DFT results

LDA run on wurtzite CdTe (space group P63mc) finished: softest optical mode frequency at q = 0 (negative if unstable) = 29.23 cm-1
PBEsol run on GaAl₃N₄ (space group P4̄3m), biaxially strained by -3% in the (001) plane, cell otherwise fixed finished: softest optical mode frequency at q = 0 (negative if unstable) = 242.2 cm-1, mean electronic dielectric constant ε_∞ = 4.772
PBE+D3(BJ) run on AsPS₃ (space group C2/m), in the AsPSe₃ lattice finished: softest optical mode frequency at q = 0 (negative if unstable) = -155.7 cm-1
PBE+rVV10L run on cubic perovskite lead hafnate finished: softest optical mode frequency at q = 0 (negative if unstable) = -103.0 cm-1
PET-OMAD-S (machine-learned potential) run on Al₂SeS, 2D form, in the Ga₂SeS lattice finished: softest optical mode frequency at q = 0 (negative if unstable) = 57.00 cm-1
PET-OMat-S (machine-learned potential) run on Hf2N2S (space group P63/mmc) finished: softest optical mode frequency at q = 0 (negative if unstable) = 52.45 cm-1
PET-OMat-S (machine-learned potential) run on Zn₂SSe (space group P6₃mc), biaxially strained by +3% in the (0001) plane, cell otherwise fixed finished: softest optical mode frequency at q = 0 (negative if unstable) = 46.96 cm-1
MACE-MPA-0 (machine-learned potential) run on Hf3VCN3 (space group Amm2) finished: softest optical mode frequency at q = 0 (negative if unstable) = 91.38 cm-1